According to AMSET without the carriers' screening of phonons (r2SCAN's bands fitted to HSE06's, with spin-orbit coupling), MgZn2P2 [P-3m1] (temperature: 600, bands: hse06, carriers: electrons, doping: 19) has an AMSET thermopower at n = 10¹⁹ cm⁻³ and T = 600 K of -344 μV K⁻¹, a maximum n-type power factor at 600 K (AMSET) of 27.7 μW/(cm K²), a peak n-type thermoelectric power factor S²σ at 600 K along the most favorable axis, from AMSET of 35.1 μW/(cm K²), a best-to-worst-axis S²σ ratio at 600 K from AMSET, at the electron concentration that maximizes the best-axis S²σ of 2.6 and a peak dimensionless figure of merit for electron carriers at 600 K with an assumed phonon thermal conductivity κ_ph of 0.90.
According to AMSET without the carriers' screening of phonons (r2SCAN's bands fitted to HSE06's, with spin-orbit coupling), PbZrS3 [Pnma] (temperature: 600, bands: hse06, carriers: electrons, doping: 19) has an AMSET thermopower at n = 10¹⁹ cm⁻³ and T = 600 K of -317 μV K⁻¹, a maximum n-type power factor at 600 K (AMSET) of 12.7 μW/(cm K²), a peak n-type thermoelectric power factor S²σ at 600 K along the most favorable axis, from AMSET of 21.1 μW/(cm K²), a best-to-worst-axis S²σ ratio at 600 K from AMSET, at the electron concentration that maximizes the best-axis S²σ of 3.0 and a peak dimensionless figure of merit for electron carriers at 600 K with an assumed phonon thermal conductivity κ_ph of 0.38.
According to AMSET without the carriers' screening of phonons (r2SCAN's bands fitted to HSE06's, with spin-orbit coupling), Ag₂CuTaTe₄ [P-42m] (temperature: 600, bands: hse06, carriers: electrons, doping: 19) has an AMSET thermopower at n = 10¹⁹ cm⁻³ and T = 600 K of -499 μV K⁻¹, a maximum n-type power factor at 600 K (AMSET) of 16.0 μW/(cm K²), a peak n-type thermoelectric power factor S²σ at 600 K along the most favorable axis, from AMSET of 20.7 μW/(cm K²), a best-to-worst-axis S²σ ratio at 600 K from AMSET, at the electron concentration that maximizes the best-axis S²σ of 1.5 and a peak dimensionless figure of merit for electron carriers at 600 K with an assumed phonon thermal conductivity κ_ph of 0.71.
At the AMSET without the carriers' screening of phonons (r2SCAN's bands fitted to HSE06's, with spin-orbit coupling) level, As₂Te₂Se [P2₁/c] (temperature: 600, bands: hse06, carriers: electrons, doping: 19) shows an AMSET thermopower at n = 10¹⁹ cm⁻³ and T = 600 K of -455 μV K⁻¹, a maximum n-type power factor at 600 K (AMSET) of 27.9 μW/(cm K²), a peak n-type thermoelectric power factor S²σ at 600 K along the most favorable axis, from AMSET of 40.4 μW/(cm K²) and a best-to-worst-axis S²σ ratio at 600 K from AMSET, at the electron concentration that maximizes the best-axis S²σ of 2.0.
At the AMSET without the carriers' screening of phonons (r2SCAN's bands fitted to HSE06's, with spin-orbit coupling) level, Ag₂CdNiO₄ [P2/c] (temperature: 600, bands: hse06, carriers: electrons, doping: 19) shows an AMSET thermopower at n = 10¹⁹ cm⁻³ and T = 600 K of -403 μV K⁻¹, a maximum n-type power factor at 600 K (AMSET) of 17.3 μW/(cm K²), a peak n-type thermoelectric power factor S²σ at 600 K along the most favorable axis, from AMSET of 22.3 μW/(cm K²), a best-to-worst-axis S²σ ratio at 600 K from AMSET, at the electron concentration that maximizes the best-axis S²σ of 1.6 and a peak dimensionless figure of merit for electron carriers at 600 K with an assumed phonon thermal conductivity κ_ph of 0.71.
At the AMSET, without screening, in r2SCAN with spin-orbit coupling level, SbAsTe3 [C2/m] (temperature: 600, carriers: electrons, doping: 19) shows an AMSET thermopower at n = 10¹⁹ cm⁻³ and T = 600 K of -199 μV K⁻¹.
According to AMSET without the carriers' screening of phonons (r2SCAN's bands fitted to HSE06's, with spin-orbit coupling), CuCdAuSiTe₄ [Pc] has an AMSET thermopower at n = 10¹⁹ cm⁻³ and T = 600 K of -179 μV K⁻¹ and an electron POP scattering rate at 600 K (undoped crystal) of 28.5 per ps.